With r²SCAN, we obtain for Cu at the Rh/TaN coincidence phase boundary, (111) plane of Rh against the N-terminated (0001) plane of WC-type TaN (most stable site, one solute atom per 1.00 nm², matched at 16:13 surface cells, rotated by 13.9°, TaN strained by 1.5% and 1.5%) (remark: an idealized interface, with no sites tried inside the TaN) a nearest N neighbor distance of the Cu solute of 2.25 Å, a nearest Rh neighbor distance of the Cu solute of 2.57 Å, a q_Bader of the Cu solute of 0.40 e and a copper solute atomic volume from Voronoi analysis of 13.0 Å^3.